At the DFT-PBEsol level, Ir (fcc) sigma-7 (321)[-111] symmetric tilt grain boundary with Mn solute (one solute per 0.83 nm² of boundary area) (remark: the same calculation in r2SCAN missed its lab check) shows a segregation energy at the most stable site, relative to a substitutional site in bulk Ir (negative = favorable segregation) of 0.03 eV.